{"formula": "alpha-gallium nitride", "case": "H–vacancy defect pair (Hᵢ–Vac(Ga)), charge -1, spin 1/2, about C1 symmetry, nucleus: Ga with 4 N at 1.93 to 1.95 Å, 1.93 Å from the atom with the most spin", "xc": "DD-PBE0 on HSE06 geometries", "quadrupole coupling eQVzz/h of ⁶⁹Ga [MHz]": 11.6, "net spin on the atom (in its Voronoi cell) [electrons]": -0.004}
{"formula": "beta-Ga2O3", "sg": "C2/m", "case": "Ge on Ga's site next to a vacancy of Ga, charge -1, spin 1/2, on the Ga site with 4 O at a mean 1.84 Å and the Ga site with 4 O at a mean 1.84 Å, about Cs symmetry, nucleus: Ga with 6 O at 1.91 to 2.12 Å, 2.01 Å from the atom with the most spin", "xc": "DFT-HSE06", "remark": "this charge is never the stable one", "quadrupole coupling eQVzz/h of ⁶⁹Ga [MHz]": 11.5, "field-gradient asymmetry η": 0.61, "net spin on the atom (in its Voronoi cell) [electrons]": -0.007, "net s spin on the atom (in its PAW sphere) [electrons]": -0.005, "net p spin on the atom (in its PAW sphere) [electrons]": -0.006, "net d spin on the atom (in its PAW sphere) [electrons]": 0.001}
{"formula": "IGZO", "sg": "#10", "case": "O–Hf defect pair (Oᵢ–Hf(In)), Ga and Zn ordered in rows, charge +2, spin 1/2, on the In site with 6 O at a mean 2.19 Å, about Cs symmetry, nucleus: Ga with 5 O at 1.86 to 2.22 Å, 2.22 Å from the atom with the most spin", "xc": "DD-PBE0 on HSE06 geometries", "quadrupole coupling eQVzz/h of ⁶⁹Ga [MHz]": 23.7, "net spin on the atom (in its Voronoi cell) [electrons]": -0.001}